At the r²SCAN level, orthorhombic La2RhPd (Amm2) shows a calculated electronic band gap of 0.00 eV.

According to r²SCAN, cubic Ca4P6N12S (I-43m) has a ρ_calc of 2.79 g/cm3 and an E_coh per atom of 5.04 eV per atom.